When the (001) surface of VW2Si6 in Fmmm (6.8 Å film) is calculated with WC, the vacuum work function is 4.44 eV.
When a (111) film of Rb2SbCl6 (about 12 Å thick) is calculated with DFT (PBEsol), the vacuum work function is 5.25 eV.
When neutral antisite Fe on the Ga sublattice (Fe_Ga) in GaCoFeMn in F-43m (32-atom cell, from the pure elements) is calculated with MACE-MPA-0 (machine-learned potential), the defect formation enthalpy ΔH_f is 0.90 eV.
When Sn3Ge5Si4C4 in Cm is calculated with DFT (r2SCAN), the density is 5.510 g/cm^3, the avg. NN distance r_NN is 2.126 Å, the a is 9.962 Å, the b lattice parameter is 6.212 Å, the length of lattice vector c is 8.568 Å and the cell angle beta (conventional cell) is 90.23 deg.
When a neutral Mg vacancy (V_Mg) in dolomite MgCaC2O6 in R-3 (40-atom cell) is calculated with hybrid DFT (HSE06), the computed largest E_g near the Fermi energy is 6.481 eV, the computed HOMO-LUMO energy gap ΔE_HL is 0.061 eV, the total magnetization of the cell is 2 μ_B and the maximum atom-resolved spin moment is 0.175 μ_B.
We ran PET-OMat-S (machine-learned potential) on IrRhNiAl3 in P4mm and found that its mean atomic volume is 13.1 Å³ per atom.
Experimentally, AgCl (Fm-3m) has a = 5.547 Å (sodium chloride structure) and a density of 5.56 g/cm³ (cerargyrite, given as specific gravity). When rock-salt silver chloride is calculated with DFT (r2SCAN), the a is 5.541 Å, the density is 5.596 g/cm^3, the avg. NN distance r_NN is 2.771 Å and the shortest interatomic distance is 2.771 Å.
We ran DFT (PBEsol) on the (0001) face of hematite (ferric oxide) (8.8 Å film) and found that its electronic DOS in a window of about ±0.2 eV centered on the Fermi energy is 0.776 states/eV per atom and its spin polarization near the Fermi level is -96.89 %.
When the (100) face of InI (indium(I) iodide) in Cmcm (4.7 Å film) is calculated with DFT (r2SCAN), the E_vac − E_CBM is 3.22 eV.
We ran GLLB-SC on an isolated sheet of SnPbS2 in P21/m (3 layers) and found that its harmonic mean of the directional hole effective masses is 0.294 m_0.
When Ga3InAs4(010) surface in Cm (8.3 Å film) is calculated with revTPSS, the E_vac − E_CBM is 3.82 eV.
We ran DFT (PBE) on the (10-10) surface of TiO in P-62m (7.1 Å film) and found that its electronic DOS in a window of about ±0.2 eV centered on the Fermi energy is 0.706 states/eV per atom.
When Si3As3N(0001) surface in P63/m (5.7 Å film) is calculated with DFT (r2SCAN), the avg. NN distance r_NN is 2.061 Å, the film thickness t from the outermost nuclear positions is 4.332 Å and the shortest interatomic distance is 1.743 Å.
We ran SevenNet-0 (machine-learned potential) on FeCrCoO4 in Imma (remark: not the ground state) and found that its ΔH_mix relative to CoFe2O4 (Fd-3m) and CoCr2O4 (Fd-3m) is 7.686 meV per atom.
When a sheet of PtTe in R-3m (2 layers) is calculated with DFT (PBE), the electronic DOS in a window of about ±0.2 eV centered on the Fermi energy is 0.468 states/eV per atom.
When a neutral Li interstitial in Ga2AlAs3 in P3m1 (36-atom cell) is calculated with rSCAN, the computed largest E_g near the Fermi energy is 0.864 eV and the computed HOMO-LUMO energy gap ΔE_HL is 0.000 eV.
We ran PBE+D3(BJ) on a sheet of MoSeTe in R3m (1 layer) and found that its cleavage energy is 0.59 J/m^2.
When the (11-20) surface of MgZnSSe in P3m1 (8.1 Å film) is calculated with DFT (PBE), the avg. NN distance r_NN is 2.371 Å, the film thickness t from the outermost nuclear positions is 6.468 Å and the shortest interatomic distance is 2.264 Å.
When PbS (Fm-3m) is measured, the ionisation energy is 5 eV (photoemission threshold). We ran HSE06@PBE on the (001) surface of galena (PbS) in Fm-3m (14.8 Å film) and found that its ionization energy is 4.47 eV.
We ran SevenNet-0 (machine-learned potential) on ZnCdO2(11-20) surface in P3m1 (16.8 Å film) and found that its surface formation energy is 0.53 J/m^2.
We ran LAK on a neutral Sc vacancy (V_Sc) (site 3 of 3) in InSc3YN5 in Cm (30-atom cell, from the pure elements) (remark: doubtful: it includes the strain energy of another functional's geometry) and found that its defect formation enthalpy ΔH_f is 9.34 eV.
We ran DFT (r2SCAN) on Zn4MgS5(100) surface in Imm2 (5.7 Å film) and found that its E_vac − E_CBM is 3.19 eV.
We ran DFT (PBEsol) on a neutral Ge vacancy (V_Ge) (site 3 of 3) in Ge3Si3N8 in Pm (28-atom cell) and found that its average outward displacement of the defect's nearest neighbors is 0.009 Å and its maximum atomic displacement in the host lattice is 0.214 Å.
When a neutral Ge interstitial in Ge3N4 in I-43d (28-atom cell, N-rich) is calculated with rev-vdW-DF2 (remark: doubtful: it includes the strain energy of another functional's geometry), the defect formation enthalpy ΔH_f is 8.09 eV.
We ran DFT (PBEsol) on GaAl3O6 in R-3 and found that its a is 4.830 Å, its length of lattice vector c is 26.29 Å, its density is 4.626 g/cm^3, its avg. NN distance r_NN is 1.869 Å and its average nearest-neighbor distance around Ga (CN = 6) is 1.996 Å.
We ran DFT (PBEsol) on a Pb atom occupying a Sc lattice site (Pb_Sc) (site 1 of 2) in Sc3GaO6 in R-3 (1 in 12) and found that its total magnetization of the cell is 1 μ_B and its maximum atom-resolved spin moment is 0.493 μ_B.
We ran optB86b-vdW on GaIn2AlTe3Se in Immm and found that its electronic DOS in a window of about ±0.4 eV centered on the Fermi energy is 0.387 states/eV per atom.
We ran DFT (LDA) on AlGa4P2As3 in Cm and found that its a is 6.779 Å, its b lattice parameter is 3.916 Å and its length of lattice vector c is 16.12 Å.
When an O atom occupying a N lattice site (O_N) (next to 3 Hf and 3 Nb) in Nb4ZrHf3N8 in P-6m2 (1 in 16) is calculated with DFT (PBEsol), the ΔE_sub is -1.00 eV.
When Ge substituting for Ga (site 1 of 3) in Ga3AlAs4 in Cm (1 in 12) is calculated with DFT (PBE), the computed HOMO-LUMO energy gap ΔE_HL is 0.000 eV.
When NiCoRu2(110) surface in Pmmm (8.4 Å film) is calculated with DFT (PBEsol), the magnetization M is 0.34 Bohr magnetons per atom.
We ran DFT (PBE) on Sn2Ti3Sb2(100) surface in C2/m (13.1 Å film) and found that its computed bandgap energy is 0.00 eV.